Computed values

Calculations on YSc<sub>3</sub>AlN<sub>5</sub> (Cm) (-1% (010) biaxial strain) with PET-OMat-S+D3(BJ) (machine-learned potential) yield a strain energy per atom of 2.976 meV atom⁻¹ and an average in-plane normal stress (+ tensile, − compressive) of -4.357 GPa.
Calculations on ordered Sn<sub>0.5</sub>Si<sub>0.5</sub>O<sub>2</sub> (Cmmm) (+1.5% (010) biaxial strain) with rigid-ion Morse (force field) yield a strain energy per atom of 9.367 meV atom⁻¹ and an average in-plane normal stress (+ tensile, − compressive) of 9.615 GPa.
With EAM (force field), we obtain for CoNiCu<sub>2</sub> (Pmm2) (ε_[001] = +1.5%, uniaxial) a strain energy per atom of 1.426 meV atom⁻¹ and a σ (uniaxial, tension positive) of 2.576 GPa.
Calculations on ordered In<sub>0.5</sub>Al<sub>0.5</sub>Sb (R3m) (under +2.25% shear between [1-100] and [0001]) with DFT-PBE yield a strain energy per atom of 1.087 meV atom⁻¹ and a shear stress of 0.464 GPa.
Calculations on wurtzite GaP (P63mc) (+1.6% biaxial strain in the (10-10) plane) with GFN1-xTB (tight binding) yield a strain energy per atom of 4.987 meV atom⁻¹ and an average in-plane normal stress (+ tensile, − compressive) of 2.177 GPa.
With PET-OMat-S (machine-learned potential), we obtain for ordered In<sub>0.25</sub>Ga<sub>0.25</sub>Al<sub>0.5</sub>N (P-42m) (ε_[100] = +1%, uniaxial) a strain energy per atom of 0.693 meV atom⁻¹ and a σ (uniaxial, tension positive) of 1.755 GPa.
With PET-OMAD-S (machine-learned potential), we obtain for 8H-SiC (P63mc) (+1% biaxial strain in the (0001) plane) a strain energy per atom of 3.590 meV atom⁻¹ and an average in-plane normal stress (+ tensile, − compressive) of 5.455 GPa.
Calculations on Ga<sub>5</sub>AlN<sub>6</sub> (P31m) (under biaxial strain of +1.5% in the (0001) plane, other dimensions fixed) with DFT-PBE yield a strain energy per atom of 7.045 meV atom⁻¹ and an average in-plane normal stress (+ tensile, − compressive) of 6.242 GPa.
Calculations on Mo<sub>3</sub>SnS<sub>5</sub>Se<sub>3</sub> (P3m1) (ε_[11-20] = -1%, uniaxial) with PBE+D3(BJ) yield a strain energy per atom of 1.138 meV atom⁻¹ and a σ (uniaxial, tension positive) of -1.787 GPa.
Calculations on tetragonal SrMoO<sub>4</sub> (under +1.5% shear between [001] and [110]) with r2SCAN+rVV10 yield a strain energy per atom of 0.383 meV atom⁻¹ and a shear stress of 0.569 GPa.
With DFT-PBE, we obtain for Sc<sub>2</sub>GeSiO<sub>7</sub> (Cm) (under +3% shear between [010] and [001]) a strain energy per atom of 2.606 meV atom⁻¹ and a shear stress of 2.228 GPa.
With PBE+D3(BJ), we obtain for Cs<sub>2</sub>NaAuCl<sub>6</sub> (I4/mmm) (under biaxial strain of +2.4% in the (110) plane, other dimensions fixed) a strain energy per atom of 3.751 meV atom⁻¹ and an average in-plane normal stress (+ tensile, − compressive) of 0.752 GPa.
Calculations on H (I4/mmm) (-1.2% uniaxial strain along [001]) with rev-vdW-DF2 yield a strain energy per atom of 0.146 meV atom⁻¹ and a σ (uniaxial, tension positive) of -0.031 GPa.
Calculations on ordered Mg<sub>0.5</sub>Zn<sub>0.5</sub>O (R-3m) (under biaxial strain of -1.5% in the (0001) plane, other dimensions fixed) with rigid-ion Morse (force field) yield a strain energy per atom of 5.860 meV atom⁻¹ and an average in-plane normal stress (+ tensile, − compressive) of -7.029 GPa.
With PET-OMat-S (machine-learned potential), we obtain for HfFe6Ga6 (Immm) (+3% biaxial strain in the (001) plane, other dimensions held) a strain energy per atom of 21.20 meV atom⁻¹ and an average in-plane normal stress (+ tensile, − compressive) of 7.726 GPa.
With DFT-PBEsol, we obtain for InGa2AlP4 (Cm) (+1.5% shear strain between [010] and [001]) a strain energy per atom of 0.663 meV atom⁻¹ and a shear stress of 0.662 GPa.
Calculations on SnCO4 (Cc) (-2% biaxial strain in the (001) plane) with DFT-PBEsol yield a strain energy per atom of 3.615 meV atom⁻¹ and an average in-plane normal stress (+ tensile, − compressive) of -2.112 GPa.
Calculations on SnSiGeO<sub>6</sub> (P1) (under biaxial strain of -4.5% in the (001) plane, other dimensions fixed) with rigid-ion Morse (force field) yield a strain energy per atom of 10.90 meV atom⁻¹ and an average in-plane normal stress (+ tensile, − compressive) of -2.580 GPa.
Calculations on a sheet of InSbTe3 (+3% biaxial strain in its plane) with DFT-PBE yield a strain energy per atom of 10.97 meV atom⁻¹ and a mean in-plane 2D stress (positive = tensile) of 1.892 N/m.
Calculations on LaFe4P12 (Im-3) (-0.5% biaxial strain in the (001) plane) with DFT-PBEsol yield a strain energy per atom of 0.896 meV atom⁻¹ and an average in-plane normal stress (+ tensile, − compressive) of -2.060 GPa.
With MACE-MPA-0 (machine-learned potential), we obtain for cubic Sr<sub>2</sub>ZnMoO<sub>6</sub> (+1.5% (110) biaxial strain) a strain energy per atom of 4.198 meV atom⁻¹ and an average in-plane normal stress (+ tensile, − compressive) of 3.376 GPa.
With DFT-PBEsol, we obtain for ordered BaZr<sub>0.5</sub>Ti<sub>0.5</sub>O<sub>3</sub> (P4mm) (under biaxial strain of +3% in the (001) plane, other dimensions fixed) a strain energy per atom of 27.26 meV atom⁻¹ and an average in-plane normal stress (+ tensile, − compressive) of 10.16 GPa.
Calculations on ZrPtS<sub>4</sub> (P2/m) (under biaxial strain of -4.5% in the (100) plane, other dimensions fixed) with DFT (LDA) yield a strain energy per atom of 46.20 meV atom⁻¹ and an average in-plane normal stress (+ tensile, − compressive) of -9.586 GPa.
Calculations on CoNiTi<sub>2</sub>O<sub>6</sub> (R3) (ε_[0001] = +1%, uniaxial) with MACE-MPA-0 (machine-learned potential) yield a strain energy per atom of 0.685 meV atom⁻¹ and a σ (uniaxial, tension positive) of 2.116 GPa.